r2SCAN+rVV10 predicts that the 119Sn Mössbauer resonance in Cl5 Pu1 Sn1 (space group P2_1/m, no. 11) has a tin isomer shift referenced to SnO2 or CaSnO3 of 4.27 mm/s, a quadrupolar splitting for Sn of -0.52 mm/s, a principal component of the electric field gradient at the tin site of 5.53 ×10²¹ V/m² and a Sn-site field-gradient asymmetry parameter of 0.91.
r2SCAN+rVV10 predicts that Ba2 Na3 Pa1 Se6 (space group C2/m, no. 12) has a Ba 5p orbital occupancy per atom of 6.0, a centroid of the occupied Ba 5p PDOS (E_VBM = 0) of -11.96 eV, a Pa 6d orbital occupancy per atom of 2.8, a Pa 5f orbital occupancy per atom of 1.7, a centroid of the occupied Pa 5f PDOS (E_VBM = 0) of -0.76 eV and a Se 4p orbital occupancy per atom of 5.0.
r²SCAN predicts that Hf2 Si2 Ti1 (space group P4/mbm, no. 127) has a resistivity–mean free path product along the worst axis of 43.4 ×10⁻¹⁶ Ω m².
r²SCAN gives Ni1 Sc1 Si1 (space group Pnma, no. 62) a ratio of absorption cross-section to particle volume for a small sphere suspended in water at wavelengths of 400 to 700 nm of 15 μm²/μm³ and a ratio of absorption cross-section to particle volume for a small sphere suspended in water at wavelengths of 700 to 1350 nm of 6.7 μm²/μm³.
HSE predicts that KSi (space group P-43n) has a calculated smallest valence-to-conduction band separation at the same k-point of 1.82 eV and a calculated E_g (with SOC) of 1.82 eV.
r²SCAN gives Co3 Ga4 Mn1 (space group P4/mmm, no. 123) an average Bader volume per Mn atom of 12.4 Å³, an average Bader volume per Co atom of 12.0 Å³ and an average Bader volume per Ga atom of 12.3 Å³.
r2SCAN shifted to the HSE06 gap predicts that Ge2 O6 Zr1 (space group P-31m, no. 162) has a static refractive index n(0) of 1.97, an electronic part of the relative permittivity (ε_el) of 3.90, an index of refraction n for 589 nm light of 2.01, an optical anisotropy Δn in the long-wavelength limit of 0.001, a birefringence value (Δn) at λ = 589 nm of 0.003 and an Abbe number V_d of 44.
r²SCAN predicts that Mg3Ag2Zn (space group Cmmm) has a volume of 17.8 Å³ per atom.
r2SCAN+U shifted to the HSE06 gap predicts that Cr1 Ho1 O6 Te1 (space group P-31c, no. 163) has a static refractive index n(0) of 1.94, an electronic part of the relative permittivity (ε_el) of 3.76, an index of refraction n for 589 nm light of 1.97, an optical anisotropy Δn in the long-wavelength limit of 0.086, a birefringence value (Δn) at λ = 589 nm of 0.094 and an Abbe number V_d of 40.
r²SCAN gives Ga1 Zn5 Zr6 (space group Immm, no. 71) an unscreened plasma frequency of 2.99 eV, a v_F,rms of 3.39 ×10⁵ m/s, a product of resistivity and mean free path of 20.2 ×10⁻¹⁶ Ω m², a minimum unscreened plasma frequency of 2.96 eV, a highest plasma frequency ω_p in any direction of 3.03 eV and a resistivity–mean free path product along the best axis of 19.9 ×10⁻¹⁶ Ω m².
r²SCAN gives C15b NdMgNi4 (remark: metallic, and in good metals electrons carry most of the heat) a bulk modulus divided by modulus of rigidity of 2.29, a longitudinal wave velocity of 5.08 km/s, a transverse elastic wave velocity v_t of 2.67 km/s, a Debye velocity of 2.98 km/s, a Debye characteristic temperature of 364 K and a lower limit of lattice thermal conductivity of 0.98 W/mK.
r²SCAN gives Ba2 Ga4 Ge1 In3 (space group P-4m2, no. 115) a wavelength of the reflectance dip of 540 nm and a reflectivity at the dip of 58 %.